First-principles data

With rVV10, we obtain for a freestanding sheet of orthorhombic PdS₂ (Pbca, #61) (2 monolayers) a mean distance to the closest neighbouring atom of 2.203 Å, a distance between the outermost atomic planes of 5.118 Å and a mean interlayer d-spacing of 3.804 Å.

Calculations on a freestanding sheet of beta-InSe (1 layer thick) with r²SCAN+D3(BJ) yield an ionization energy of 6.24 eV.

Calculations on a Hg dopant on a Ga site (site 3 of 3) in trigonal AlGa₃N₃P (P3m1, #156) (site fraction 1/12) with PBEsol+D3 yield an electronic density of states near the Fermi level (within about 0.4 eV) of 0.068 states/eV per atom.

With PBEsol, we obtain for the tetragonal GaKF₄(1 0 0) surface (I4̄m2, #119) (7.4 Å slab) a theoretical E_gap of 4.99 eV.